the study of a defect (r2SCAN, against HSE06's band edges) predicts that C<sub>P</sub> in Be<sub>2</sub>Sn<sub>2</sub>AsP<sub>3</sub> in C2 has a defect formation energy (DFE) with E<sub>F</sub> at the center of the band gap, under defect-favoring growth conditions of 2.11 eV and an E<sub>form</sub> (lowest-energy defect site, midgap E<sub>F</sub>, growth conditions favouring the defect) of 2.11 eV.
HSE06, as a correction to r2SCAN+rVV10 predicts that the CdGa<sub>4</sub>P<sub>4</sub>S (510) surface in Cm has a HSE06 ionization potential of 5.88 eV and an EA (HSE06, most stable surface) of 3.37 eV.
HSEsol gives Ca7Ag16SnTe16 in P-3m1 a crystal density of 6.50 g/cm^3 and a decomposition energy (negative if stable) of 1 meV per atom.
r²SCAN predicts that Mn<sub>3</sub>InC in Pm-3m (remark: the magnetic order is undecided) has a magnetization M of 0.00 μ_B/atom.
r2SCAN+rVV10 predicts that La<sub>4</sub>SnTe<sub>3</sub> in I4/mmm has a formation energy per atom of -1.67 eV/atom.
r²SCAN gives BaZnGa<sub>3</sub> in I4mm a volume per atom of 22.1 Å3/atom.
PBEsol gives Mn<sub>5</sub>SiB<sub>2</sub> in I4/mcm a crystal density of 7.09 g/cm^3, a decomposition energy (negative if stable) of 42 meV per atom and a density of states at the Fermi energy of 0.92 per eV per atom.
r²SCAN predicts that the WAl<sub>5</sub> (0001) surface in P6<sub>3</sub>22 (slab: large) has a r²SCAN adsorption energy of O of -2.133 eV.